## h-BN [P63/mmc], Li on B's site
r²SCAN+rVV10 results
remark: the spin is unsure
number of unpaired electrons in the 0 charge state: 2
number of unpaired electrons in the -1 charge state: 1
number of unpaired electrons in the -2 charge state: 0.0
μ_Li in the PAW sphere at defect charge state q = 0: 0.01 μB
μ_Li in the PAW sphere at defect charge state q = -1: 0.01 μB

## MgAl2O4 spinel [Fd-3m], Co on Mg's site
r2SCAN results
number of unpaired electrons in the +2 charge state: 5
number of unpaired electrons in the +1 charge state: 4
number of unpaired electrons in the 0 charge state: 3
number of unpaired electrons in the -1 charge state: 2
μ_Co in the PAW sphere at defect charge state q = +2: 3.20 μB
μ_Co in the PAW sphere at defect charge state q = +1: 3.02 μB

## rhombohedral lithium metaniobate [R3c], point defect Cu(i)
r2SCAN results
remark: the spin is unsure; a lower state may be missing; the guest may have taken a host atom's site
number of unpaired electrons in the +4 charge state: 1
number of unpaired electrons in the +3 charge state: 2
number of unpaired electrons in the +2 charge state: 1
number of unpaired electrons in the +1 charge state: 0.0
μ_Cu in the PAW sphere at defect charge state q = +4: 0.44 μB
μ_Cu in the PAW sphere at defect charge state q = +3: 0.95 μB

## wurtzite beryllium monoxide [P63mc], vanadium substitutional on Be
r2SCAN results
number of unpaired electrons in the +3 charge state: 0.0
number of unpaired electrons in the +2 charge state: 1
number of unpaired electrons in the +1 charge state: 2
number of unpaired electrons in the 0 charge state: 3
number of unpaired electrons in the -1 charge state: 4
number of unpaired electrons in the -2 charge state: 5

## rhombohedral aluminium trifluoride, point defect B(i)
r2SCAN results
remark: the spin is unsure; a lower state may be missing
number of unpaired electrons in the +3 charge state: 0.0
number of unpaired electrons in the +1 charge state: 0.0
number of unpaired electrons in the 0 charge state: 1
number of unpaired electrons in the -1 charge state: 0.0
μ_B in the PAW sphere at defect charge state q = 0: 0.32 μB

## zinc blende boron monophosphide, point defect Ta(i)
r2SCAN results
remark: the spin is unsure; a lower state may be missing
number of unpaired electrons in the +2 charge state: 1
number of unpaired electrons in the +1 charge state: 0.0
number of unpaired electrons in the 0 charge state: 1
number of unpaired electrons in the -1 charge state: 0.0
μ_Ta in the PAW sphere at defect charge state q = +2: 0.28 μB
μ_Ta in the PAW sphere at defect charge state q = 0: 0.19 μB

## cubic SrTiO3 [Pm-3m], W on Sr's site
r2SCAN results
remark: the spin is unsure
number of unpaired electrons in the +4 charge state: 0.0
number of unpaired electrons in the +3 charge state: 1
number of unpaired electrons in the +2 charge state: 2
μ_W in the PAW sphere at defect charge state q = +2: 1.61 μB

## monoclinic zirconium(IV) oxide [P21/c], point defect Co(i)
r2SCAN results
remark: a lower state may be missing
number of unpaired electrons in the +4 charge state: 3
number of unpaired electrons in the +3 charge state: 2
number of unpaired electrons in the +2 charge state: 1
number of unpaired electrons in the 0 charge state: 1
number of unpaired electrons in the -1 charge state: 0.0
μ_Co in the PAW sphere at defect charge state q = +4: 2.09 μB

## cubic diindium trioxide, point defect Li(In), Wyckoff position 24d, coordinated by 6 O at an average distance of 2.19 Å
r2SCAN results
number of unpaired electrons in the 0 charge state: 0.0
number of unpaired electrons in the -1 charge state: 1
number of unpaired electrons in the -2 charge state: 0.0

## rutile magnesium difluoride, point defect Cl(F)
r2SCAN results
number of unpaired electrons in the +2 charge state: 0.0
number of unpaired electrons in the +1 charge state: 1
number of unpaired electrons in the 0 charge state: 0.0
μ_Cl in the PAW sphere at defect charge state q = +1: 0.61 μB

## cubic yttrium sesquioxide [Ia-3], point defect Ta(i)
r2SCAN results
remark: the spin is unsure; a lower state may be missing
number of unpaired electrons in the +5 charge state: 0.0
number of unpaired electrons in the +4 charge state: 1
number of unpaired electrons in the +3 charge state: 2
number of unpaired electrons in the +2 charge state: 3
number of unpaired electrons in the +1 charge state: 2
number of unpaired electrons in the 0 charge state: 1

## zinc blende cadmium monosulfide, point defect C(S)
r2SCAN results
remark: the spin is unsure
number of unpaired electrons in the 0 charge state: 2
number of unpaired electrons in the -1 charge state: 1
number of unpaired electrons in the -2 charge state: 0.0
μ_C in the PAW sphere at defect charge state q = 0: 0.67 μB
μ_C in the PAW sphere at defect charge state q = -1: 0.34 μB

## ferroelectric lithium metatantalate, point defect In(Ta)
r2SCAN results
number of unpaired electrons in the +2 charge state: 0.0
number of unpaired electrons in the -1 charge state: 1
number of unpaired electrons in the -2 charge state: 0.0

## 3C-carborundum [F-43m], point defect Ge(C)
r2SCAN results
remark: the spin is unsure
number of unpaired electrons in the +1 charge state: 1
number of unpaired electrons in the 0 charge state: 0.0
μ_Ge in the PAW sphere at defect charge state q = +1: 0.18 μB

## zinc blende gallium(III) antimonide [F-43m], point defect Mn(Ga)
r²SCAN+rVV10 results
number of unpaired electrons in the 0 charge state: 4
number of unpaired electrons in the -1 charge state: 5
μ_Mn in the PAW sphere at defect charge state q = 0: 4.12 μB
μ_Mn in the PAW sphere at defect charge state q = -1: 4.20 μB

## rutile GeO2 [P42/mnm], Si on Ge's site
r2SCAN results
number of unpaired electrons in the +1 charge state: 1
number of unpaired electrons in the 0 charge state: 0.0

## bixbyite dysprosium sesquioxide, point defect N(i)
r2SCAN results
remark: the spin is unsure; a lower state may be missing; 4f moments left out
number of unpaired electrons in the +3 charge state: 0.0
number of unpaired electrons in the +2 charge state: 1
number of unpaired electrons in the 0 charge state: 1
number of unpaired electrons in the -1 charge state: 0.0
μ_N in the PAW sphere at defect charge state q = +2: 0.45 μB
μ_N in the PAW sphere at defect charge state q = 0: 0.41 μB

## molybdenite (moly disulfide) [P63/mmc], point defect Ir(Mo)
r²SCAN+rVV10 results
remark: the spin is unsure
number of unpaired electrons in the +1 charge state: 0.0
number of unpaired electrons in the 0 charge state: 1
number of unpaired electrons in the -1 charge state: 0.0
μ_Ir in the PAW sphere at defect charge state q = 0: 0.17 μB

## Al7InN8 [Cm], point defect B(In), alloy with an ordered atomic arrangement
r2SCAN results
number of unpaired electrons in the +1 charge state: 1
number of unpaired electrons in the 0 charge state: 0.0

## monoclinic HfO2 [P21/c], interstitial Mg
r2SCAN results
remark: a lower state may be missing
number of unpaired electrons in the +2 charge state: 0.0
number of unpaired electrons in the +1 charge state: 1

## aluminium antimonide (AlSb) [F-43m], point defect N(i)
r²SCAN+rVV10 results
remark: the spin is unsure; a lower state may be missing
number of unpaired electrons in the +1 charge state: 0.0
number of unpaired electrons in the 0 charge state: 1
number of unpaired electrons in the -1 charge state: 0.0
number of unpaired electrons in the -3 charge state: 0.0
μ_N in the PAW sphere at defect charge state q = 0: 0.03 μB

## zinc blende aluminum monophosphide [F-43m], point defect As(Al)
r2SCAN results
number of unpaired electrons in the +2 charge state: 0.0
number of unpaired electrons in the +1 charge state: 1
number of unpaired electrons in the 0 charge state: 0.0
μ_As in the PAW sphere at defect charge state q = +1: 0.10 μB

## α-trisilicon tetranitride, point defect Ag(i)
r2SCAN results
remark: the spin is unsure; a lower state may be missing
number of unpaired electrons in the +1 charge state: 0.0
number of unpaired electrons in the 0 charge state: 1
number of unpaired electrons in the -1 charge state: 0.0
number of unpaired electrons in the -3 charge state: 0.0
number of unpaired electrons in the -4 charge state: 1

## diamond (carbon), point defect P(C)
r2SCAN results
number of unpaired electrons in the +1 charge state: 0.0
number of unpaired electrons in the 0 charge state: 1